Task: estimate the DFT (r2SCAN) result for tetragonal Sc₄Ni₃Zn (space group P4/mmm, tetragonal).
Answer: C11 166 GPa, C12 73.6 GPa, C13 81.2 GPa, C33 155 GPa, C44 50.4 GPa and C66 40.7 GPa

Q: What does DFT (r2SCAN) give for Ca2Mg3Zn3Ge3 (space group P-62m)?
A: The C11 is 120 GPa, the C12 is 39.3 GPa, the C13 is 17.2 GPa, the C33 is 135 GPa and the C44 is 37.4 GPa.

Task: estimate the DFT (r2SCAN) result for orthorhombic PbV₂O₆ (space group Pnma, orthorhombic).
Answer: C44 46.3 GPa, C55 25.6 GPa and C66 49.0 GPa

Task: estimate the DFT (r2SCAN) result for Mn5Ru (space group Cmmm).
Answer: C11 173 GPa, C12 99.6 GPa, C13 41.8 GPa, C22 116 GPa, C23 101 GPa and C33 172 GPa